Cobalt replacing silicon in Ir₂Ni₄GaSi (No. 115) (site fraction 1/4) was studied in r2SCAN+rVV10, where its mean density of states in a window of roughly ±0.4 eV centred on E_F equals 0.713 states/eV per atom, its spin polarization around the Fermi energy equals -47.68 %, its total magnetization of the cell equals 14.31 Bohr magnetons and its largest on-site spin moment equals 2.082 Bohr magnetons.

Within DFT-PBEsol, indium replacing terbium in Ba₂TbSbO₆ (No. 225) (site fraction 1/4) is found to have a computed maximum bandgap in the neighbourhood of the Fermi energy of 2.764 eV and a computed ε(lowest unoccupied) − ε(highest occupied) of 0.000 eV.

Within HISS, V₂TiO₅(001) surface (No. 63) (9.7 Å thick layer) (remark: doubtful: the result may have an error that comes from the set-up or the analysis) is found to have a largest on-site spin moment of 1.645 Bohr magnetons.

Within DFT (r2SCAN), Ag₂Cu₃F₈(110) surface (No. 12) (5.1 Å thick layer) is found to have a CBM depth below vacuum of 5.40 eV.

BaPdAg₂In₄(10-10) surface (No. 166) (4.0 Å thick layer) was studied in DFT-PBEsol, where its surface formation energy equals 0.84 J/m^2.

Within hybrid DFT (HSE06), niobium replacing scandium in Sc₂CoAl₈ (No. 123) (site fraction 1/8) is found to have a mean density of states in a window of roughly ±0.4 eV centred on E_F of 0.259 states/eV per atom.

Within WC, Pb substituting for In in InAlP2 (P-4m2) (25% Pb) is found to have a computed ε(lowest unoccupied) − ε(highest occupied) of 0.000 eV.

Within BLYP, HfAu₅(100) surface (No. 12) (17.6 Å thick layer) (remark: doubtful) is found to have a mean density of states in a window of roughly ±0.2 eV centred on E_F of 0.418 states/eV per atom.

Within MS-PBEl, manganese replacing cobalt in Mg₄Co (No. 15) (site fraction 1/6) is found to have a mean density of states in a window of roughly ±0.4 eV centred on E_F of 0.456 states/eV per atom, a spin polarization around the Fermi energy of -23.59 %, a total magnetization of the cell of 9.487 Bohr magnetons and a largest on-site spin moment of 3.612 Bohr magnetons.

Within DFT (r2SCAN), manganese replacing nickel (next to 3 Co, 2 Fe and 7 Ni) in FeCo₇Ni₄ (No. 8) (site fraction 1/12) is found to have a mean density of states in a window of roughly ±0.4 eV centred on E_F of 0.892 states/eV per atom, a spin polarization around the Fermi energy of -66.78 %, a total magnetization of the cell of 57.63 Bohr magnetons and a largest on-site spin moment of 3.435 Bohr magnetons.

Cd substituting for Ca in CaMgY2 (P4mm) (1 in 8) was studied in DFT (r2SCAN), where its a equals 3.616 Å, its lattice parameter c equals 9.749 Å, its avg. dopant–NN distance (12 neighbors) equals 3.512 Å and its change in cell volume per atom equals -2.382 %.

Within MS-PBEl, LaIrGe(001) surface (No. 198) (12.9 Å thick layer) (remark: doubtful: it includes the strain energy of another functional's geometry) is found to have a surface formation energy of 1.27 J/m^2.

MgPdGa(100) surface (No. 62) (11.6 Å thick layer) was studied in MGGAC, where its work function Φ equals 3.82 eV.

Within hybrid DFT (HSE06), TaSn₂(101) surface (No. 140) (6.5 Å thick layer) (remark: doubtful: it includes the strain energy of another functional's geometry) is found to have a surface formation energy of 1.12 J/m^2.

Within DFT-PBEsol, In₂AlTe₄ (No. 121) is found to have an a of 6.940 Å, a lattice parameter c of 9.847 Å, a volumetric mass density of 5.370 g cm⁻³, a mean nearest-neighbor separation of 2.704 Å and a mean interatomic distance between indium and its 4 nearest neighbouring atoms of 2.884 Å.

A neutral germanium self-interstitial in Sr₂AgGe₂ (No. 12) (30-atom host supercell, chemical potentials taken from the elemental phases) was studied in WC (remark: doubtful: it includes the strain energy of another functional's geometry), where its formation energy E_f equals 1.23 eV.

Sc₂Hf₃N₄(10-11) surface (No. 164) (10.8 Å thick layer) was studied in r2SCAN+D3(BJ)-ATM+SOC, where its work function Φ equals 3.40 eV.

Within hybrid DFT (HSE06), the (010) surface of PbSnSTe (Cm) (6.4 Å film) is found to have a VBM depth below vacuum of 4.80 eV.

Within DFT (r2SCAN), iron replacing copper in CuWO₃F₂ (No. 11) (site fraction 1/4) is found to have an a of 3.663 Å, a unit-cell edge length b of 9.694 Å, a lattice parameter c of 5.238 Å, an avg. dopant–NN distance (4 neighbors) of 1.958 Å and a change in cell volume per atom of -1.006 %.

A 2D form of germanium monosulfide was studied in rMS-RPBEl (remark: doubtful), where its CBM depth below vacuum equals 3.73 eV.

Within DFT-PBEsol, LaSm3N4 (Pm-3m) (remark: doubtful: the cell and its end members may not have kept one structure) is found to have a mixing enthalpy with respect to Fm-3m SmN and Fm-3m LaN of 40.22 meV/atom.

Al₂Ga₂N₃P (No. 6) was studied in DFT-PBEsol, where its E_form equals -0.71 eV atom⁻¹.

FeW7B4 (Amm2) (far pair) was studied in hybrid DFT (HSE06), where its mean density of states in a window of roughly ±0.4 eV centred on E_F equals 0.376 states/eV per atom, its spin polarization around the Fermi energy equals 0.09 %, its total magnetization of the cell equals 5.838 Bohr magnetons and its largest on-site spin moment equals 3.074 Bohr magnetons.

ThPbI₆ (No. 163) was studied in DFT-PBEsol, where its computed maximum bandgap in the neighbourhood of the Fermi energy equals 2.232 eV and its computed ε(lowest unoccupied) − ε(highest occupied) equals 2.232 eV.